According to PBEsol ΔSCF on r2SCAN+rVV10 geometries, a surface Ta atom (bonded to H and 10 Ta, and to As of the adsorbate; 0.1 Å above the adsorbate-free surface's top heavy atom; one of 2 alike) beside reacted AsH3 (split into As (on Ta) and 3 × H (on Ta)) on Ta(110) (clean surface) (adsorption density 0.81 nm⁻²) (remark: its lab check passed, but had no case like this; other products may be lower) has a Ta 4f7/2 binding energy (referenced to the Fermi level, calibrated to one measured line) of 21.94 eV and a tantalum 4f7/2 core-electron binding energy shift (ΔCEBE) from the same level in the substrate of 0.37 eV.